Relaxed structures from a DFT study of Zr on Si's site at the 90° Shockley partial in Si (Fd-3m)

They can include metastable forms and reference structures, such as a clean host or a free molecule. Learned potentials proposed many of the starting structures, and made any amorphous part.

The defect in the dipole's cell (Si575Zr), relaxed in r2SCAN:
576
Lattice="18.8602 -18.9094 0.0129 21.0645 18.9094 -0.0214 0 0 15.3992" pbc="T T T"
Si 19.64 -16.156 0.011
Si 21.827 -15.35 0.014
Si 21.735 -12.993 0.011
Si 17.273 -12.229 0.01
Si 23.919 -12.16 0.012
Si 10.542 -9.886 0.007
Si 17.251 -9.86 0.01
Si 23.897 -9.819 0.012
Si 19.479 -9.064 0.012
Si 19.516 -6.702 0.015
Si 26.128 -6.7 0.01
Si 8.26 -5.888 0.006
Si 15.068 -5.909 0.006
Si 21.745 -5.905 0.015
Si 28.34 -5.947 0.032
Si 15.17 -3.539 0.007
Si 21.853 -3.547 0.019
Si 3.683 -2.757 0.012
Si 17.444 -2.763 0.011
Si 24.087 -2.75 0.019
Si 17.74 -0.411 0.02
Si 24.338 -0.399 0.017
Si 1.088 0.392 0.015
Si 19.978 0.399 0.008
Si 26.592 0.384 0
Si 34.003 2.593 0.026
Si 26.948 2.729 0.022
Si 7.339 2.793 0
Si 20.248 2.75 0.015
Si 13.741 2.895 0.02
Si 22.495 3.549 0.019
Si 15.95 3.605 0.012
Si 29.324 5.842 0.033
Si 16.011 5.94 0.01
Si 22.605 5.907 0.01
Si 31.581 6.612 -0.002
Si 18.218 6.72 0.005
Si 24.847 6.687 0.016
Si 11.645 9.076 -0.011
Si 18.24 9.069 -0.002
Si 24.884 9.052 0.004
Si 13.853 9.834 0.019
Si 27.121 9.831 0.012
Si 20.451 9.852 -0.004
Si 13.839 12.167 0.041
Si 20.42 12.206 -0.014
Si 27.101 12.206 -0.004
Si 22.629 12.996 -0.011
Si 22.54 15.354 -0.018
Si 28.39 -3.612 0.062
Si 30.599 -2.913 0.112
Si 3.354 -0.398 0.071
Si 7.633 0.429 0.067
Si 29.257 3.455 0.08
Si 13.35 0.611 0.268
Si 31.013 -0.65 0.553
Si 11.136 0.616 1.258
Si 33.298 -0.586 1.561
Si 11.723 -3.431 1.805
Si 10.575 2.868 1.761
Si 16.317 -16.162 1.924
Si 18.517 -15.353 1.933
Si 18.416 -12.998 1.933
Si 25.022 -12.957 1.923
Si 13.886 -12.278 1.929
Si 20.623 -12.202 1.934
Si 13.887 -9.882 1.924
Si 20.593 -9.846 1.934
Si 27.186 -9.816 1.911
Si 9.426 -9.053 1.937
Si 16.127 -9.076 1.937
Si 29.405 -9.095 1.93
Si 22.801 -9.043 1.938
Si 29.406 -6.777 1.941
Si 16.165 -6.697 1.942
Si 22.832 -6.693 1.94
Si 9.436 -6.646 1.925
Si 18.413 -5.914 1.942
Si 25.048 -5.91 1.935
Si 11.688 -5.834 1.867
Si 25.135 -3.558 1.946
Si 4.838 -3.533 1.942
Si 18.519 -3.55 1.949
Si 33.736 -2.875 1.867
Si 20.769 -2.753 1.945
Si 14.061 -2.707 1.912
Si 27.562 -0.425 1.946
Si 23.255 0.406 1.936
Si 37.744 0.399 1.908
Si 4.075 2.76 1.93
Si 16.962 2.752 1.941
Si 23.584 2.753 1.948
Si 32.708 3.362 1.91
Si 19.184 3.549 1.942
Si 6.226 3.609 1.904
Si 12.709 3.732 1.924
Si 32.707 5.779 1.912
Si 19.288 5.906 1.931
Si 25.961 5.891 1.944
Si 12.731 6.041 1.931
Si 14.947 6.74 1.934
Si 21.512 6.701 1.934
Si 8.339 6.771 1.864
Si 28.255 9.037 1.94
Si 14.953 9.068 1.938
Si 21.55 9.06 1.925
Si 17.144 9.871 1.916
Si 23.774 9.851 1.927
Si 17.107 12.222 1.896
Si 23.755 12.214 1.918
Si 19.311 12.982 1.915
Si 25.979 13.01 1.921
Si 19.217 15.327 1.901
Si 21.401 16.139 1.905
Si 21.108 18.499 1.921
Si 31.6 -6.013 2.004
Si 27.349 -2.786 1.973
Si 7.062 -2.707 1.953
Si 14.531 -0.377 2.014
Si 21.006 -0.396 1.952
Si 4.485 0.414 1.992
Si 16.75 0.396 1.97
Si 30.359 2.63 2.021
Si 25.866 3.523 1.963
Si 28.225 6.643 1.97
Si 31.576 -3.69 2.063
Si 6.798 -0.339 2.103
Si 29.78 0.321 2.291
Si 11.238 -0.345 3.466
Si 34.233 0.339 3.592
Si 36.557 -0.426 3.74
Si 9.465 3.685 3.696
Si 15.059 -13.022 3.85
Si 26.087 -9.069 3.844
Si 12.774 -9.044 3.842
Si 12.793 -6.642 3.823
Si 34.805 -3.59 3.837
Si 10.664 -2.654 3.754
Si 1.122 0.406 3.837
Si 26.502 0.372 3.847
Si 33.977 2.697 3.805
Si 13.681 2.783 3.831
Si 36.203 3.521 3.819
Si 9.446 6.01 3.767
Si 31.599 6.624 3.847
Si 18.23 9.049 3.838
Si 20.442 9.838 3.85
Si 20.416 12.191 3.839
Si 27.144 12.257 3.844
Si 16.015 12.972 3.837
Si 22.621 12.986 3.84
Si 22.525 15.341 3.828
Si 18.106 16.142 3.812
Si 19.645 -16.149 3.86
Si 21.83 -15.343 3.865
Si 21.73 -12.993 3.86
Si 17.283 -12.221 3.856
Si 23.922 -12.194 3.858
Si 10.544 -9.88 3.858
Si 17.259 -9.856 3.858
Si 23.887 -9.851 3.859
Si 19.485 -9.065 3.86
Si 19.521 -6.704 3.863
Si 26.092 -6.741 3.859
Si 28.307 -6.04 3.859
Si 15.055 -5.878 3.866
Si 21.745 -5.906 3.865
Si 8.324 -5.809 3.861
Si 28.327 -3.733 3.874
Si 15.13 -3.499 3.875
Si 21.848 -3.55 3.868
Si 8.315 -3.392 3.852
Si 3.66 -2.766 3.856
Si 24.073 -2.758 3.869
Si 17.424 -2.748 3.877
Si 3.349 -0.405 3.865
Si 17.711 -0.396 3.942
Si 24.284 -0.403 3.866
Si 13.435 0.423 3.907
Si 19.974 0.402 3.91
Si 26.966 2.703 3.896
Si 20.253 2.755 3.873
Si 7.292 2.893 3.857
Si 15.898 3.549 3.861
Si 22.5 3.551 3.872
Si 29.344 5.819 3.909
Si 15.99 5.901 3.857
Si 22.612 5.914 3.861
Si 18.2 6.696 3.852
Si 24.856 6.7 3.863
Si 11.639 6.773 3.855
Si 11.638 9.093 3.861
Si 24.9 9.072 3.852
Si 13.857 9.814 3.87
Si 27.142 9.868 3.856
Si 13.845 12.135 3.892
Si 30.466 -2.881 3.999
Si 29.306 3.419 3.97
Si 7.707 0.603 4.121
Si 29.904 -0.633 4.496
Si 9.909 0.607 5.124
Si 27.713 -0.61 5.572
Si 33.431 -0.428 5.625
Si 10.442 2.853 5.629
Si 11.714 -3.441 5.741
Si 37.697 0.388 5.666
Si 8.352 6.751 5.717
Si 17.122 12.164 5.748
Si 19.221 15.343 5.74
Si 21.407 16.146 5.749
Si 21.106 18.507 5.719
Si 16.294 -16.164 5.771
Si 18.502 -15.363 5.783
Si 18.408 -13.004 5.785
Si 25.018 -12.943 5.798
Si 13.937 -12.215 5.777
Si 20.617 -12.211 5.788
Si 20.586 -9.854 5.789
Si 13.914 -9.839 5.767
Si 27.192 -9.825 5.765
Si 9.428 -9.055 5.786
Si 16.15 -9.054 5.782
Si 22.794 -9.059 5.785
Si 29.398 -9.063 5.796
Si 9.435 -6.652 5.783
Si 16.183 -6.686 5.782
Si 22.819 -6.712 5.791
Si 29.399 -6.741 5.805
Si 31.608 -6.01 5.824
Si 18.428 -5.909 5.789
Si 25.03 -5.94 5.786
Si 11.684 -5.84 5.763
Si 25.095 -3.604 5.796
Si 4.819 -3.549 5.775
Si 18.537 -3.549 5.791
Si 27.306 -2.894 5.784
Si 33.708 -2.789 5.752
Si 7.031 -2.712 5.768
Si 14.022 -2.7 5.825
Si 20.787 -2.75 5.797
Si 21.068 -0.399 5.818
Si 4.325 0.408 5.817
Si 23.308 0.405 5.817
Si 16.945 2.749 5.794
Si 4.075 2.772 5.78
Si 23.59 2.756 5.798
Si 19.175 3.548 5.792
Si 25.862 3.532 5.8
Si 32.852 3.505 5.768
Si 6.232 3.631 5.8
Si 12.654 3.585 5.759
Si 12.698 5.932 5.767
Si 19.281 5.911 5.784
Si 25.962 5.898 5.789
Si 32.78 5.876 5.765
Si 14.914 6.688 5.781
Si 21.51 6.695 5.785
Si 28.219 6.667 5.804
Si 14.94 9.024 5.785
Si 21.547 9.053 5.776
Si 28.253 9.051 5.782
Si 17.141 9.822 5.765
Si 23.771 9.843 5.776
Si 23.747 12.206 5.766
Si 19.308 12.987 5.757
Si 25.969 12.998 5.767
Si 31.588 -3.688 5.863
Si 6.533 -0.375 5.881
Si 16.589 0.405 5.867
Si 30.627 2.681 5.867
Si 14.266 -0.337 5.957
Si 31.257 0.376 6.084
Si 9.818 -0.375 7.31
Si 34.546 0.373 7.498
Si 34.828 -3.639 7.646
Si 10.412 -2.685 7.597
Si 36.743 -0.42 7.626
Si 26.811 0.336 7.608
Si 9.461 3.678 7.589
Si 9.437 6.002 7.645
Si 19.633 -16.154 7.711
Si 21.822 -15.35 7.716
Si 15.068 -13.008 7.707
Si 21.733 -12.992 7.714
Si 17.289 -12.209 7.713
Si 23.918 -12.16 7.715
Si 10.549 -9.874 7.714
Si 17.262 -9.843 7.713
Si 23.898 -9.817 7.714
Si 12.785 -9.063 7.697
Si 19.488 -9.054 7.715
Si 26.105 -9.034 7.692
Si 12.817 -6.676 7.676
Si 19.525 -6.693 7.719
Si 26.132 -6.693 7.71
Si 8.261 -5.889 7.708
Si 15.074 -5.902 7.71
Si 21.754 -5.898 7.72
Si 28.346 -5.93 7.73
Si 28.4 -3.586 7.737
Si 8.189 -3.514 7.697
Si 15.174 -3.535 7.712
Si 21.864 -3.538 7.726
Si 3.678 -2.756 7.713
Si 17.45 -2.759 7.718
Si 24.102 -2.747 7.723
Si 17.753 -0.409 7.733
Si 24.481 -0.406 7.68
Si 1.078 0.394 7.713
Si 19.998 0.398 7.73
Si 27.02 2.7 7.682
Si 34.012 2.691 7.69
Si 7.337 2.792 7.701
Si 20.252 2.751 7.718
Si 13.739 2.895 7.722
Si 29.326 3.441 7.727
Si 22.5 3.545 7.72
Si 36.22 3.538 7.693
Si 15.947 3.607 7.714
Si 29.355 5.834 7.711
Si 16.009 5.943 7.712
Si 22.607 5.904 7.712
Si 31.606 6.633 7.693
Si 11.64 6.748 7.688
Si 18.214 6.727 7.71
Si 24.85 6.685 7.712
Si 11.639 9.072 7.697
Si 18.236 9.078 7.707
Si 24.885 9.051 7.703
Si 13.855 9.806 7.708
Si 27.121 9.833 7.707
Si 20.448 9.856 7.698
Si 13.845 12.13 7.722
Si 20.417 12.209 7.689
Si 27.101 12.207 7.695
Si 16.03 12.939 7.667
Si 22.625 13 7.69
Si 22.532 15.358 7.684
Si 18.119 16.127 7.662
Si 30.618 -2.87 7.823
Si 3.347 -0.397 7.771
Si 7.634 0.428 7.769
Si 13.347 0.612 7.97
Si 31.177 -0.617 8.232
Si 11.134 0.617 8.959
Si 33.379 -0.631 9.224
Si 11.722 -3.432 9.507
Si 10.574 2.869 9.462
Si 16.31 -16.169 9.632
Si 18.511 -15.355 9.639
Si 18.415 -12.999 9.637
Si 25.022 -12.954 9.625
Si 13.89 -12.277 9.634
Si 20.623 -12.2 9.638
Si 13.891 -9.88 9.629
Si 20.598 -9.843 9.638
Si 27.187 -9.81 9.614
Si 9.429 -9.054 9.641
Si 16.13 -9.073 9.641
Si 29.401 -9.078 9.636
Si 22.808 -9.036 9.641
Si 29.405 -6.754 9.647
Si 16.17 -6.695 9.646
Si 22.846 -6.685 9.643
Si 9.436 -6.646 9.629
Si 18.419 -5.91 9.646
Si 25.064 -5.896 9.639
Si 11.688 -5.833 9.57
Si 4.834 -3.533 9.641
Si 25.166 -3.543 9.647
Si 33.789 -2.909 9.592
Si 14.059 -2.707 9.614
Si 23.381 0.389 9.626
Si 37.704 0.389 9.593
Si 23.613 2.744 9.633
Si 4.074 2.762 9.629
Si 16.961 2.755 9.643
Si 32.719 3.357 9.618
Si 25.896 3.5 9.621
Si 6.225 3.611 9.604
Si 19.184 3.553 9.642
Si 12.707 3.733 9.626
Si 32.718 5.775 9.612
Si 19.287 5.91 9.632
Si 25.975 5.875 9.625
Si 12.731 6.042 9.634
Si 28.233 6.642 9.643
Si 14.946 6.743 9.637
Si 21.512 6.703 9.632
Si 8.339 6.775 9.567
Si 28.258 9.036 9.63
Si 14.953 9.07 9.643
Si 21.548 9.062 9.625
Si 17.142 9.878 9.634
Si 23.773 9.851 9.624
Si 17.102 12.23 9.637
Si 23.752 12.215 9.617
Si 19.305 12.992 9.614
Si 25.977 13.01 9.62
Si 19.205 15.338 9.604
Si 21.392 16.144 9.607
Si 21.08 18.501 9.61
Si 31.621 -6.06 9.68
Si 31.638 -3.756 9.711
Si 18.531 -3.545 9.653
Si 27.387 -2.769 9.668
Si 7.059 -2.707 9.652
Si 20.787 -2.748 9.651
Si 14.529 -0.376 9.715
Si 21.087 -0.398 9.65
Si 27.696 -0.425 9.655
Si 4.481 0.415 9.691
Si 16.746 0.399 9.671
Si 30.38 2.651 9.699
Si 6.795 -0.34 9.802
Si 29.916 0.333 9.92
Si 11.235 -0.344 11.164
Si 34.19 0.156 11.307
Si 9.466 3.688 11.396
Si 12.771 -9.051 11.545
Si 26.105 -9.036 11.547
Si 12.792 -6.647 11.526
Si 10.661 -2.653 11.454
Si 36.55 -0.433 11.458
Si 1.109 0.403 11.528
Si 33.952 2.563 11.489
Si 13.681 2.783 11.531
Si 36.174 3.456 11.54
Si 9.449 6.014 11.467
Si 31.591 6.605 11.54
Si 24.863 6.691 11.547
Si 18.228 9.051 11.548
Si 24.902 9.066 11.544
Si 20.44 9.842 11.548
Si 27.143 9.862 11.55
Si 20.411 12.197 11.539
Si 27.144 12.254 11.541
Si 22.618 12.987 11.539
Si 22.52 15.342 11.529
Si 18.095 16.138 11.524
Si 19.648 -16.149 11.559
Si 21.833 -15.338 11.566
Si 15.034 -13.073 11.553
Si 21.737 -12.986 11.562
Si 17.263 -12.246 11.56
Si 23.93 -12.18 11.56
Si 10.545 -9.891 11.563
Si 17.251 -9.874 11.56
Si 23.904 -9.831 11.561
Si 19.48 -9.071 11.562
Si 19.526 -6.707 11.564
Si 26.131 -6.699 11.563
Si 28.344 -5.952 11.573
Si 15.053 -5.881 11.567
Si 21.754 -5.9 11.567
Si 8.322 -5.809 11.56
Si 28.414 -3.619 11.58
Si 15.13 -3.501 11.574
Si 21.873 -3.543 11.571
Si 34.761 -3.511 11.64
Si 8.312 -3.392 11.551
Si 30.616 -2.902 11.639
Si 3.656 -2.766 11.556
Si 17.424 -2.748 11.575
Si 24.111 -2.745 11.574
Si 3.34 -0.406 11.56
Si 17.722 -0.397 11.629
Si 24.405 -0.397 11.592
Si 13.43 0.424 11.605
Si 19.992 0.398 11.584
Si 26.673 0.384 11.594
Si 26.966 2.731 11.585
Si 20.263 2.752 11.563
Si 7.293 2.895 11.556
Si 22.512 3.545 11.555
Si 29.272 3.457 11.621
Si 15.897 3.555 11.562
Si 29.332 5.841 11.594
Si 15.988 5.907 11.56
Si 22.617 5.909 11.552
Si 18.199 6.699 11.555
Si 11.64 6.782 11.555
Si 11.64 9.104 11.562
Si 13.86 9.824 11.575
Si 13.852 12.146 11.601
Si 16.002 13.034 11.571
Si 31.014 -0.608 11.781
Si 7.706 0.604 11.819
Si 9.909 0.608 12.823
Si 10.443 2.854 13.328
Si 11.712 -3.442 13.439
Si 37.706 0.368 13.369
Si 8.358 6.76 13.416
Si 19.217 15.341 13.446
Si 21.114 18.504 13.422
Si 16.305 -16.191 13.472
Si 18.507 -15.366 13.483
Si 18.408 -13.008 13.485
Si 25.024 -12.938 13.496
Si 13.891 -12.289 13.477
Si 20.618 -12.207 13.487
Si 13.886 -9.889 13.467
Si 20.593 -9.848 13.487
Si 27.203 -9.814 13.463
Si 9.424 -9.058 13.484
Si 16.127 -9.086 13.48
Si 22.804 -9.042 13.484
Si 29.407 -9.038 13.493
Si 9.433 -6.654 13.482
Si 16.17 -6.709 13.479
Si 22.841 -6.689 13.491
Si 29.422 -6.709 13.504
Si 31.631 -5.965 13.532
Si 18.418 -5.921 13.485
Si 25.06 -5.899 13.488
Si 11.681 -5.841 13.462
Si 4.82 -3.551 13.473
Si 18.532 -3.559 13.486
Si 25.162 -3.548 13.5
Si 20.784 -2.754 13.489
Si 27.398 -2.805 13.514
Si 7.03 -2.71 13.466
Si 14.02 -2.701 13.521
Si 33.67 -2.407 13.475
Si 27.728 -0.469 13.541
Si 21.062 -0.402 13.497
Si 4.322 0.409 13.512
Si 23.299 0.407 13.489
Zr 32.744 0.476 13.482
Si 16.948 2.748 13.489
Si 4.08 2.774 13.478
Si 23.583 2.758 13.493
Si 32.765 3.344 13.475
Si 19.18 3.544 13.484
Si 25.85 3.541 13.497
Si 6.235 3.635 13.499
Si 12.655 3.587 13.457
Si 32.712 5.778 13.469
Si 12.7 5.933 13.464
Si 19.286 5.905 13.479
Si 25.954 5.904 13.486
Si 14.913 6.698 13.485
Si 21.514 6.693 13.478
Si 28.211 6.668 13.504
Si 14.936 9.037 13.495
Si 21.549 9.052 13.471
Si 28.248 9.051 13.483
Si 17.137 9.837 13.471
Si 23.774 9.838 13.471
Si 17.108 12.183 13.458
Si 23.748 12.202 13.462
Si 19.303 12.987 13.46
Si 25.97 12.995 13.465
Si 21.406 16.142 13.454
Si 31.691 -3.636 13.565
Si 6.53 -0.374 13.578
Si 16.588 0.404 13.553
Si 30.38 2.602 13.571
Si 14.265 -0.338 13.651
Si 30.009 0.252 13.86
Si 9.818 -0.374 15.008
Si 34.758 -3.551 15.278
Si 10.411 -2.685 15.295
Si 34.624 0.256 15.279
Si 9.463 3.68 15.287
Si 9.441 6.005 15.342
Si 15.048 -13.045 15.405
Si 12.777 -9.074 15.392
Si 26.104 -9.038 15.388
Si 12.813 -6.683 15.371
Si 8.188 -3.513 15.394
Si 36.819 -0.456 15.354
Si 36.205 3.493 15.374
Si 11.644 6.751 15.382
Si 16.011 13.006 15.357
Si 18.103 16.097 15.377
